r²SCAN+D3(BJ) run on TeAsCl (#156) finished: calculated band gap = 1.30 eV
HSEsol run on omega-phase Ti, strained +3.6% in shear between [11-20] and [1-100] finished: calculated band gap = 0.00 eV; vs measured: unstrained Ti (P63/mmc): band gap 0 eV (a metal, no gap)
HSE06 run on La2NiPtO6 (#12), FM configuration finished: calculated band gap = 3.36 eV
r²SCAN+D3(BJ) run on trigonal Se (remark: doubtful: it relaxed to a cell whose proportions differ from the given one's by over 8%) finished: calculated band gap = 1.11 eV; vs measured: band gap 1.8 eV (0 K)
r²SCAN run on Ba4PbO5 (#87) finished: calculated band gap = 2.50 eV
r²SCAN run on K4NiO4 (#12), with the lattice vectors of Rb4NiO4 finished: calculated band gap = 0.18 eV
GW (G₀W₀@HSE06) run on KSbI4 (C2/m), +1.5% biaxial strain in the (100) plane, other dimensions held finished: calculated band gap = 2.82 eV
HISS run on TiRhAuSn (#216) finished: calculated band gap = 0.00 eV
SCAN0 run on orthorhombic perovskite YGaO3 finished: calculated band gap = 6.92 eV
Hartree-Fock run on SnCdTe2 (P-4m2) finished: calculated band gap = 4.22 eV
M06-SX run on Cd2Mg4Se3Te3 (#156) finished: calculated band gap = 1.69 eV
HSE06 run on Ti2MnPt2CuIn2 (P-4m2) finished: calculated band gap = 0.00 eV
r²SCAN run on Cd4In2AsPN8 (#6) finished: calculated band gap = 0.41 eV
PBEsol run on Cs2PoI6 (#225) finished: calculated band gap = 1.34 eV
HSE06 run on C5RuSe5 (#15), pressurized to 4 GPa finished: calculated band gap = 1.36 eV
HSE06 run on Hf2Cr (C2/m) finished: calculated band gap = 0.00 eV